{"formula": "Rb2Li2Mg3H4F6", "sg": "I4/mmm", "xc": "r2SCAN+rVV10", "K_0 [GPa]": 61}
{"formula": "W3B2C", "sg": "Cmcm", "xc": "r2SCAN+D4", "shear modulus of elasticity [GPa]": 119, "elastic modulus (E) [GPa]": 319}
{"formula": "OsTc3N2", "sg": "P63/mmc", "xc": "HSE06", "calculated E_gap [eV]": 0.00}
{"formula": "rubidium tellurite", "sg": "P-3", "xc": "r2SCAN", "formation enthalpy [eV atom⁻¹]": -1.61}
{"formula": "Pt2SeS", "sg": "P-4m2", "xc": "r2SCAN", "formation enthalpy [eV atom⁻¹]": -0.45}
{"formula": "HfZrN2", "sg": "R-3m", "xc": "linear response in r2SCAN", "dimensionless e-ph coupling constant": 0.87}
{"formula": "BaAu2SnS4", "sg": "I222", "xc": "r2SCAN+rVV10", "BTE-calculated LTC along the a axis at 300 K using r2SCAN [W/m-K]": 1.69, "lattice contribution to the thermal conductivity along b at 300 K (Boltzmann transport, r2SCAN meta-GGA) [W/m-K]": 0.65, "κ_L along c at 300 K (r2SCAN-BTE) [W/m-K]": 1.29, "phonon MFP at 50% of cumulative κ_L at 300 K from the Boltzmann transport equation with r2SCAN [nm]": 14.0, "Tr(κ_L)/3 of the isotopically pure material at 300 K (BTE, r2SCAN functional) [W/m-K]": 1.22, "r2SCAN BTE 4ph share of heat-carrying phonon scattering at T = 300 K [%]": 13.7}
{"formula": "CuAu3Ga3AlTe8", "sg": "P-4", "xc": "r2SCAN+rVV10", "phonon MFP at 50% of cumulative κ_L at 300 K from the Boltzmann transport equation with r2SCAN [nm]": 5.4, "Tr(κ_L)/3 of the isotopically pure material at 300 K (BTE, r2SCAN functional) [W/m-K]": 0.43, "r2SCAN BTE 4ph share of heat-carrying phonon scattering at T = 300 K [%]": 30.5}
{"formula": "Cu2Be4O5", "sg": "C2", "xc": "r2SCAN+U", "net magnetization [Bohr magnetons per atom]": 0.00}
{"formula": "TlBi3Te2I6", "sg": "P-1", "xc": "r2SCAN+rVV10", "V/N [A^3/atom]": 41.1}
{"formula": "Zr2Nb12N", "sg": "P4mm", "xc": "r2SCAN", "net magnetization [Bohr magnetons per atom]": 0.00}
{"formula": "GaGe2Si4As", "sg": "I-42m", "xc": "r2SCAN", "formation enthalpy [eV atom⁻¹]": 0.01}
{"formula": "polar orthorhombic zirconia", "xc": "HSE06 with spin-orbit coupling", "E_g,dir − E_g (HSE06+SOC) [eV]": 0.13, "HSE06 band gap reduction due to spin-orbit coupling [eV]": 0.01}
{"formula": "Er2Mo2O7", "sg": "I41/a", "xc": "r2SCAN+U, at 300 K with vibrations", "mean atomic volume at T = 300 K including lattice vibrations from r2SCAN with a Hubbard U correction [A^3/atom]": 12.31}
{"formula": "NaYCd2Te4", "sg": "P-3m1", "xc": "r2SCAN+rVV10", "K_0 [GPa]": 35}
{"formula": "La2O2Te3I2", "sg": "P-3m1", "xc": "r2SCAN+rVV10", "shear modulus of elasticity [GPa]": 16, "elastic modulus (E) [GPa]": 40}
{"formula": "K5CaNi6O12", "sg": "P1", "xc": "r2SCAN+U", "remark": "the magnetic order is undecided", "net magnetization [Bohr magnetons per atom]": 0.04}
{"formula": "HfNb5InSb", "sg": "Pmm2", "xc": "PBEsol", "crystal density [g/cm^3]": 9.85, "decomposition energy ΔE_d (compound minus competing phases) [meV per atom]": 70, "density of states at the Fermi level [per eV per atom]": 1.35}
{"formula": "Ba2Re2O9", "sg": "P212121", "xc": "PBEsol", "net magnetization [Bohr magnetons per atom]": 0.00}
{"formula": "Cu2In6O5Br5", "sg": "Immm", "case": "(001) surface", "xc": "r2SCAN", "specific surface energy [J/m²]": 0.03}
{"formula": "strontium peroxide", "sg": "Pa-3", "xc": "HSE06", "calculated E_gap [eV]": 5.18}
{"formula": "nickel dichromate", "sg": "P63/m", "case": "(21-30) surface", "xc": "r2SCAN+U", "specific surface energy [J/m²]": 0.38}
{"formula": "Pa2PbC", "sg": "R-3m", "xc": "r2SCAN", "V/N [A^3/atom]": 21.6}
{"formula": "HfNb12O29", "sg": "I-4m2", "xc": "r2SCAN", "remark": "the magnetic order is undecided", "maximum local magnetic moment [μ_B]": 0.09, "saturation magnetic polarisation J_s [T]": 0.02, "absolute DOS spin polarization at E_F [%]": 20, "energetic preference for ferromagnetism over the lowest-lying alternative ordering [meV per magnetic atom]": 1}